PBE+SOC gives Zr₄CN₃ in Cmmm an average DOS within approximately ±0.4 eV of the Fermi level of 0.296 states/eV per atom.
GGA-PBE predicts that a neutral vacancy on the rhenium sublattice (V(Re)) in ReAg₂Cl₆ in R3̄ (periodic cell with 36 atoms) (remark: not the ground state) has a net magnetic moment of the simulation cell (spin only) of 5 μ_B and a maximum local spin moment of 1.630 μ_B.